First-principles data

With PET-OMat-S (machine-learned potential), we obtain for Sn$_{5}$GeN$_{8}$ (space group R-3m) a volume per atom of 13 Å³ per atom.

With r2SCAN, we obtain for HfMo3N4 (space group C2/m) (-3% uniaxial strain along [001]) a volume per atom of 10 Å³ per atom.